Simulation summary

orthorhombic MnPd2Cu2Au (space group Pmc21, no. 26) was studied in r2SCAN, where its net moment equals 0.00 μB/atom. Within r2SCAN+U, MnSi(BO3)2 (space group R-3) is found to have a net moment of 0.00 μB/atom. orthorhombic BaSrLaWO6 (space group P222, no. 16) was studied in r2SCAN+U, where its net moment equals 0.00 μB/atom. trigonal TlMgNpCl6 (space group P-31c, no. 163) was studied in r2SCAN+rVV10, where its net moment equals 0.00 μB/atom. orthorhombic BaCaMnTe3 (space group Cmcm, no. 63) was studied in r2SCAN+rVV10, where its net moment equals 0.00 μB/atom. Within r2SCAN+U+rVV10, RbCu2OsCl8 (space group P-1) is found to have a net moment of 0.25 μB/atom. Within r2SCAN, tetragonal CoFeAlS4 (space group P4122, no. 91) is found to have a net moment of 0.00 μB/atom. monoclinic MnTa2Se4 (space group C2/m, no. 12) was studied in r2SCAN, where its net moment equals 0.00 μB/atom. Ba3LaNp2O9 (space group Cm) was studied in r2SCAN, where its net moment equals 0.00 μB/atom. Cr2TiS4 (space group Cm) was studied in r2SCAN, where its net moment equals 0.00 μB/atom. orthorhombic FeC6N2H4Br2 (space group Pmc21, no. 26) was studied in r2SCAN+rVV10, where its net moment equals 0.00 μB/atom. monoclinic Li3Cr2HfS6 (space group C2/m, no. 12) was studied in r2SCAN, where its net moment equals 0.00 μB/atom.